{"formula": "Hf0.5Zr0.5O2 with the monoclinic P21/c structure, Ga acceptors on 12.5% of the cation sublattice, O-site vacancies (3.12%) providing charge compensation", "case": "in-plane cell vectors of the polar phase's (001) plane scaled by -2% biaxial strain, own orientation of lowest energy, one special quasi-random Hf14Zr14Ga4O62 cell", "xc": "DFT (PBEsol)", "remark": "not checked against measurements", "⟨ε^S⟩, static relative permittivity": 18.1, "static ε^S33 in the film frame, long axis along the normal and twofold axis in the plane": 16.2, "mean high-frequency relative permittivity": 5.02, "smallest principal component of the clamped static dielectric tensor": 15.9, "intermediate principal static κ at fixed strain": 18.8, "largest principal static dielectric constant at fixed strain": 19.7}
{"formula": "perovskite SrTiO3:Y,Al (6 Y_Sr + 6 Al_Ti per 8 f.u.)", "case": "one quasi-random cell, stress-free, space group Pm, pseudocubic axes a ≤ b ≤ c, single domain at 0 K and fixed strain", "xc": "DFT (PBEsol)", "remark": "the same calculation in r2SCAN+rVV10 missed its lab check; omits the quantum motion that keeps real SrTiO3 non-polar", "orientationally averaged static dielectric constant": 24.0, "zero-frequency relative permittivity along a": 27.2, "b-axis static dielectric constant": 21.6, "total (ionic + electronic) dielectric constant in the c direction": 23.3}
{"formula": "polar orthorhombic (Pca21) HfO2 with Y on 6.25% of the cation sites and Ta on 6.25% of the cation sites", "case": "(001) film at -2% biaxial strain, one quasi-random Hf28Y2Ta2O64 cell", "xc": "r2SCAN meta-GGA", "remark": "not checked against measurements", "⟨ε^S⟩, static relative permittivity": 20.7, "static dielectric constant normal to the film at fixed strain": 21.6, "mean high-frequency relative permittivity": 4.75, "static relative permittivity εr along the long axis a at constant strain": 18.4, "εb at fixed strain (static)": 22.0, "ε33^S (static, polar axis c)": 21.6}
{"formula": "perovskite CaTiO3:Hf (1 Hf_Ti per 8 f.u.)", "case": "stress-free, space group P1, pseudocubic axes a ≤ b ≤ c, single domain at 0 K and fixed strain", "xc": "r2SCAN+rVV10 with PBEsol's Born charges and ε∞", "remark": "this method missed its lab check; functionals disagree on how polar it is; the cell is polar, so this may be a frozen ferroelectric's response; r2SCAN+rVV10 overestimates undoped CaTiO3's permittivity", "orientationally averaged static dielectric constant": 150, "zero-frequency relative permittivity along a": 171, "b-axis static dielectric constant": 152, "total (ionic + electronic) dielectric constant in the c direction": 128}
{"formula": "tetragonal P42/nmc HfO2 co-doped with Y on 12.5% of cation sites and F on 6.25% of anion sites", "case": "stress-free, Hf28Y4O60F4 SQS supercell, one configuration", "xc": "r2SCAN+rVV10", "remark": "this method missed its lab check; the tetragonal cell is distorted, and is tetragonal only on average; linear only in small fields", "⟨ε^S⟩, static relative permittivity": 34.5, "smallest principal component of the clamped static dielectric tensor": 20.4, "intermediate principal static κ at fixed strain": 33.5, "largest principal static dielectric constant at fixed strain": 49.6}
{"formula": "tetragonal ZrO2:In,Ta (P42/nmc, 6.25% In and 6.25% Ta relative to all cations)", "case": "stress-free, Zr28In2Ta2O64 SQS supercell, one configuration", "xc": "r2SCAN meta-GGA", "remark": "the same calculation in r2SCAN+rVV10 missed its lab check", "⟨ε^S⟩, static relative permittivity": 68.3, "smallest principal component of the clamped static dielectric tensor": 18.1, "intermediate principal static κ at fixed strain": 91.0, "largest principal static dielectric constant at fixed strain": 95.9}
{"formula": "RP-type layered perovskite Ca3Zr2O7", "case": "(001) film at -2% biaxial strain, space group Cmc21, the ideal Ruddlesden-Popper cell's axes a ≤ b, single domain at 0 K and fixed strain", "xc": "DFT-LDA", "remark": "not checked against measurements", "orientationally averaged static dielectric constant": 28.4, "zero-frequency dielectric constant for E ⊥ film plane": 32.8, "zero-frequency relative permittivity along a": 26.2, "b-axis static dielectric constant": 26.2, "total (ionic + electronic) dielectric constant in the c direction": 32.8}
{"formula": "polar orthorhombic (Pca21) HfO2 with Ca on 6.25% of the cation sites and compensating vacancies on 3.12% of the O sites", "case": "(001) film at -2% biaxial strain, one quasi-random Hf30Ca2O62 cell", "xc": "DFT (PBEsol)", "remark": "not checked against measurements", "⟨ε^S⟩, static relative permittivity": 20.7, "static dielectric constant normal to the film at fixed strain": 22.4, "mean high-frequency relative permittivity": 5.02, "static relative permittivity εr along the long axis a at constant strain": 18.5, "εb at fixed strain (static)": 21.1, "ε33^S (static, polar axis c)": 22.4}
{"formula": "strontium-doped tetragonal Hf0.5Zr0.5O2 (space group P42/nmc) with Sr on 6.25% of its cation sites and compensating vacancies on 3.12% of its O sites", "case": "stress-free, Hf15Zr15Sr2O62 SQS supercell, one configuration", "xc": "HSE06 hybrid DFT", "remark": "the same calculation in r2SCAN+rVV10 missed its lab check; the tetragonal cell is distorted, and is tetragonal only on average", "⟨ε^S⟩, static relative permittivity": 31.2, "smallest principal component of the clamped static dielectric tensor": 26.9, "intermediate principal static κ at fixed strain": 30.2, "largest principal static dielectric constant at fixed strain": 36.6}
{"formula": "tetragonal (P42/nmc) ZrO2 with Y on 12.5% of the cation sites, Ce on 6.25% of the cation sites and compensating vacancies on 3.12% of the O sites", "case": "stress-free, one quasi-random Zr26Y4Ce2O62 cell", "xc": "r2SCAN+rVV10", "remark": "this method missed its lab check; the tetragonal cell is distorted, and is tetragonal only on average", "⟨ε^S⟩, static relative permittivity": 32.6, "smallest principal component of the clamped static dielectric tensor": 25.6, "intermediate principal static κ at fixed strain": 32.9, "largest principal static dielectric constant at fixed strain": 39.4}
{"formula": "P21/c ZrO2 co-doped with 6.25% La and 6.25% Al on the cation sublattice, charge-compensated by vacancies on 3.12% of O sites", "case": "stress-free, Zr28La2Al2O62 SQS supercell, one configuration", "xc": "HSE06 hybrid DFT", "⟨ε^S⟩, static relative permittivity": 19.8, "smallest principal component of the clamped static dielectric tensor": 17.2, "intermediate principal static κ at fixed strain": 20.1, "largest principal static dielectric constant at fixed strain": 22.0}
{"formula": "polar Pca2₁ phase of HfO2 with 6.25 cat.% Gd and 6.25 cat.% Nb", "case": "stress-free, Hf28Gd2Nb2O64 SQS supercell, one configuration", "xc": "r2SCAN+rVV10", "⟨ε^S⟩, static relative permittivity": 22.4, "static relative permittivity εr along the long axis a at constant strain": 19.8, "εb at fixed strain (static)": 24.5, "ε33^S (static, polar axis c)": 22.8}
{"formula": "Hf0.5Zr0.5O2 with the monoclinic P21/c structure, Y acceptors on 6.25% of the cation sublattice, O-site vacancies (1.56%) providing charge compensation", "case": "in-plane cell vectors of the polar phase's (001) plane scaled by -3% biaxial strain, own orientation of lowest energy, one special quasi-random Hf15Zr15Y2O63 cell", "xc": "DFT-LDA", "remark": "not checked against measurements", "⟨ε^S⟩, static relative permittivity": 17.1, "static ε^S33 in the film frame, long axis along the normal and twofold axis in the plane": 15.0, "mean high-frequency relative permittivity": 5.10, "smallest principal component of the clamped static dielectric tensor": 14.9, "intermediate principal static κ at fixed strain": 17.7, "largest principal static dielectric constant at fixed strain": 18.8}
{"formula": "polar orthorhombic (Pca21) HfO2 with Si on 3.12% of the cation sites and Sn on 3.12% of the cation sites", "case": "stress-free, one quasi-random Hf30SiSnO64 cell", "xc": "r2SCAN meta-GGA", "⟨ε^S⟩, static relative permittivity": 22.9, "static relative permittivity εr along the long axis a at constant strain": 19.1, "εb at fixed strain (static)": 25.5, "ε33^S (static, polar axis c)": 24.2}
{"formula": "Pca2₁ HfO2", "case": "(111) layer biaxially strained by +3%", "xc": "r2SCAN meta-GGA", "remark": "not checked against measurements", "⟨ε^S⟩, static relative permittivity": 26.9, "static dielectric constant normal to the film at fixed strain": 23.9, "mean high-frequency relative permittivity": 4.68, "static relative permittivity εr along the long axis a at constant strain": 20.6, "εb at fixed strain (static)": 29.7, "ε33^S (static, polar axis c)": 30.4}
{"formula": "scandium-doped tetragonal Hf0.5Zr0.5O2 (space group P42/nmc) with Sc on 6.25% of its cation sites and compensating vacancies on 1.56% of its O sites", "case": "in-plane cell vectors of the polar phase's (111) plane scaled by 0% biaxial strain, own orientation of lowest energy, one special quasi-random Hf15Zr15Sc2O63 cell", "xc": "DFT-LDA", "remark": "the same calculation in r2SCAN+rVV10 missed its lab check", "⟨ε^S⟩, static relative permittivity": 43.7, "static ε^S33 in the film frame, fourfold axis at ~55° to the film normal": 41.7, "smallest principal component of the clamped static dielectric tensor": 20.5, "intermediate principal static κ at fixed strain": 54.6, "largest principal static dielectric constant at fixed strain": 55.9}
{"formula": "polar orthorhombic (Pca21) ZrO2 with Ca on 3.12% of the cation sites and compensating vacancies on 1.56% of the O sites", "case": "(001) film, 0% epitaxial strain, one Zr31CaO63 SQS supercell", "xc": "r2SCAN+rVV10", "remark": "not checked against measurements", "⟨ε^S⟩, static relative permittivity": 25.0, "static dielectric constant normal to the film at fixed strain": 27.6, "mean high-frequency relative permittivity": 4.99, "static relative permittivity εr along the long axis a at constant strain": 21.3, "εb at fixed strain (static)": 26.2, "ε33^S (static, polar axis c)": 27.6}
{"formula": "P21/c Hf0.5Zr0.5O2 co-doped with 12.5% Y and 6.25% Ge on the cation sublattice, charge-compensated by vacancies on 3.12% of O sites", "case": "stress-free, Hf13Zr13Y4Ge2O62 SQS supercell, one configuration", "xc": "DFT (PBEsol)", "⟨ε^S⟩, static relative permittivity": 18.6, "smallest principal component of the clamped static dielectric tensor": 15.9, "intermediate principal static κ at fixed strain": 19.3, "largest principal static dielectric constant at fixed strain": 20.7}
{"formula": "polar orthorhombic (Pca21) HfO2 with La on 6.25% of the cation sites and compensating vacancies on 1.56% of the O sites", "case": "(001) film, +3% epitaxial strain, one Hf30La2O63 SQS supercell", "xc": "DFT (PBEsol)", "remark": "not checked against measurements", "⟨ε^S⟩, static relative permittivity": 28.7, "static dielectric constant normal to the film at fixed strain": 30.3, "mean high-frequency relative permittivity": 5.06, "static relative permittivity εr along the long axis a at constant strain": 22.4, "εb at fixed strain (static)": 33.4, "ε33^S (static, polar axis c)": 30.3}
{"formula": "polar orthorhombic (Pca2_1) HfO2, Al on 6.25% of cation sites, Ce on 3.12% of cation sites, compensating O vacancies on 1.56% of O sites", "case": "stress-free, Hf29Al2CeO63 SQS supercell, one configuration", "xc": "r2SCAN+rVV10", "⟨ε^S⟩, static relative permittivity": 22.5, "static relative permittivity εr along the long axis a at constant strain": 19.2, "εb at fixed strain (static)": 24.0, "ε33^S (static, polar axis c)": 24.3}
{"formula": "ytterbium-doped tetragonal Hf0.5Zr0.5O2 (space group P42/nmc) with Yb on 12.5% of its cation sites and compensating vacancies on 3.12% of its O sites", "case": "stress-free, Hf14Zr14Yb4O62 SQS supercell, one configuration", "xc": "DFT-LDA", "remark": "the same calculation in r2SCAN+rVV10 missed its lab check", "⟨ε^S⟩, static relative permittivity": 30.6, "smallest principal component of the clamped static dielectric tensor": 23.8, "intermediate principal static κ at fixed strain": 33.2, "largest principal static dielectric constant at fixed strain": 34.8}
{"formula": "tetragonal (P42/nmc) HfO2 with N on 3.12% of the anion sites and compensating vacancies on 1.56% of the O sites", "case": "clamped to the polar phase's (001) plane at +2% biaxial strain, in its own lowest orientation, Hf32O61N2 cell", "xc": "DFT-LDA", "remark": "the same calculation in r2SCAN+rVV10 missed its lab check; the tetragonal cell is distorted, and is tetragonal only on average", "⟨ε^S⟩, static relative permittivity": 30.6, "clamped static out-of-plane κ for a fourfold axis lying in the film plane": 33.2, "smallest principal component of the clamped static dielectric tensor": 20.6, "intermediate principal static κ at fixed strain": 30.7, "largest principal static dielectric constant at fixed strain": 40.5}
{"formula": "tetragonal (P42/nmc) HfO2 with Sr on 6.25% of the cation sites and compensating vacancies on 3.12% of the O sites, with the dopants filling adjacent cation planes in turn, normal to the polar phase's c axis", "case": "stress-free, Hf30Sr2O62 cell", "xc": "DFT (PBEsol)", "remark": "the same calculation in r2SCAN+rVV10 missed its lab check; the tetragonal cell is distorted, and is tetragonal only on average", "⟨ε^S⟩, static relative permittivity": 31.2, "smallest principal component of the clamped static dielectric tensor": 26.9, "intermediate principal static κ at fixed strain": 30.3, "largest principal static dielectric constant at fixed strain": 36.5}
{"formula": "rutile TiO2 with 6 Ge for Ti in 8 formula units", "case": "one quasi-random cell, stress-free, space group Imm2, the ideal rutile cell's axes a ≤ b, single domain at 0 K and fixed strain", "xc": "DFT-LDA", "remark": "the same calculation in r2SCAN+rVV10 missed its lab check; a very soft mode makes the permittivity uncertain along one axis; functionals disagree over twofold along one direction; undoped rutile TiO2 comes out much too soft", "orientationally averaged static dielectric constant": 54.6, "zero-frequency relative permittivity along a": 73.0, "b-axis static dielectric constant": 73.0, "total (ionic + electronic) dielectric constant in the c direction": 17.8}